Calculated properties

Crystal  Symmetry  Theory  Result
C12H15N3O7S  #4  r2SCAN+rVV10  number of 2p electrons per nitrogen atom in filled states 3.8; mean energy of the filled nitrogen 2p states measured from the valence band edge -6.13 eV; number of 3p electrons per sulfur atom in filled states 1.4; mean energy of the filled sulfur 3p states measured from the valence band edge -7.54 eV
Ag2BaSe2  #139  r2SCAN+rVV10  shear modulus G 23.0 GPa; E 60.7 GPa; Poisson's ratio ν 0.32; ρ_calc 6.92 g cm⁻³; bulk modulus 56.7 GPa; universal anisotropy factor A_U 0.21
HfNbGe2Sb2  P4mm  r²SCAN  density of states at the Fermi level 0.27 per eV per atom
LaMnGa6  P4/mmm  r²SCAN  μ_La -0.06 Bohr magnetons; μ_Mn 3.17 Bohr magnetons
Hf4ScSe8  #166  r²SCAN  mean Bader charge on scandium atoms 1.70 e; mean Bader charge on hafnium atoms 1.95 e; mean Bader charge on selenium atoms -1.19 e
TaNaSiO5  #15  r²SCAN  mean Bader charge on sodium atoms 0.90 e; mean Bader charge on tantalum atoms 3.12 e; mean Bader charge on silicon atoms 3.32 e; mean Bader charge on oxygen atoms -1.47 e
Al2SrCl8  #142  r2SCAN+rVV10  band gap pressure coefficient 104 meV/GPa; computed slope of E_g versus the natural logarithm of volume -1.46 eV; computed a_V (lowest direct gap) -1.29 eV; bulk modulus 14.0 GPa
FeCoSb4O12  #65  r2SCAN+U  Curie–Weiss θ -13 K